{"compound": "Mg2HgZnSe3S", "space_group": "Cm", "system": "1.5 GPa", "method": "HSE06 hybrid DFT", "calculated band-gap energy [eV]": 2.31}
{"compound": "MgIr2Ga2", "space_group": "P4/mbm", "system": "1.5 GPa", "method": "HSE12s", "calculated band-gap energy [eV]": 0.00}
{"compound": "W2TiSi2C5", "space_group": "P3m1", "method": "HSE06 hybrid DFT", "calculated band-gap energy [eV]": 0.00}
{"compound": "BaNaAlF6", "space_group": "P312", "system": "1.5 GPa", "method": "GW (G₀W₀@HSE06)", "calculated band-gap energy [eV]": 11.39}